Calculated properties

At the r²SCAN+rVV10 level, EtCOOH adsorbed on α-cristobalite SiO2(101) with 2.4 OSiMe3 and 2.4 OH per nm² (coverage 0.61 per nm², intact) (remark: distant slab atoms move, so it may depend on the cell's size; one of several forms of this termination; at best metastable, as a reacted form is lower in r2SCAN+rVV10) shows a shortest H···O hydrogen-bond distance in O-H···O, adsorbate as donor of 1.70 Å, a largest change in carbon-oxygen bond length on adsorption of -0.029 Å and a largest change in oxygen-hydrogen bond length on adsorption of 0.023 Å.